DFT results

The (001) surface plane of C2/c FeSiO₃ clinopyroxene (5.0 Å thin film) was studied in PBE0, where its ionization potential (IP) equals 6.54 eV.
When Bi2Te3 (R-3m) is measured, the ionisation energy is 5.3 eV (photoemission threshold). A sheet of Bi2Te3 in R-3m (3 layers) was studied in HSE06, where its ionization potential (IP) equals 5.14 eV.
A freestanding sheet of ordered GaSe₀.₅S₀.₅ in P3m1 (1-layer) was studied in HSE06@PBE (remark: doubtful), where its ionization potential (IP) equals 6.72 eV.
In the lab, SiO2 (amorphous) shows an ionisation energy of 9.4 eV. Within TPSS, the (001) surface plane of moganite (SiO₂) (10.3 Å thin film) is found to have an ionization potential (IP) of 6.72 eV.
A freestanding sheet of ordered GaTe₀.₅S₀.₅ was studied in LDA (remark: doubtful), where its ionization potential (IP) equals 5.34 eV.
Within PBE+D3, the (100) surface of cotunnite-type CaH2 in Pnma (14.8 Å film) is found to have an ionization potential (IP) of 5.62 eV.
A sheet of WMoSe4 in Pm (2 layers) was studied in PBE+D3(BJ) (remark: doubtful), where its ionization potential (IP) equals 5.00 eV.
Within PBEsol, the (001) surface plane of LiGaO₂ in P4₁2₁2 (9.6 Å thin film) is found to have an ionization potential (IP) of 6.38 eV.
Within optB88-vdW, the (112̄0) surface plane of Ga₂NP in R3m (7.0 Å thin film) is found to have an ionization potential (IP) of 5.52 eV.
Experimentally, MoO3 (Pnma) has an ionisation energy of 9.5 eV. Within PBE0@PBE, a sheet of MoO3-II in P21/m (1 layer) is found to have an ionization potential (IP) of 9.96 eV.
Within LDA, the (101̄0) surface plane of 2H-SiC in P6₃mc (hydrogen-terminated film, 5.3 Å thick) is found to have an ionization potential (IP) of 5.21 eV.
Within HSE06@PBE, the (100) surface plane of ordered Cs₀.₅Li₀.₅Br in P4/nmm (13.1 Å thin film) is found to have an ionization potential (IP) of 6.80 eV.
Experimentally, In2O3 (Ia-3) has an ionisation energy of 8.15 eV. The (100) surface plane of In₂O₃ in C2/m (12.9 Å thin film) was studied in LDA, where its ionization potential (IP) equals 6.75 eV.
The (110) surface plane of chalcopyrite CuGaS₂ in I4̄2d (5.6 Å thin film) was studied in PBEsol+D3, where its ionization potential (IP) equals 5.60 eV.
The (112̄0) surface plane of w-BN in P6₃mc (5.1 Å thin film) was studied in HSE06@PBE, where its ionization potential (IP) equals 7.41 eV.
Measurements on SnO (P4/nmm) find an ionisation energy of 4.65 eV (film, p-type, measured in air, photoelectron spectroscopy in air). A freestanding sheet of SnO in Pmn2₁ (number of layers: 2) was studied in r²SCAN, where its ionization potential (IP) equals 5.47 eV.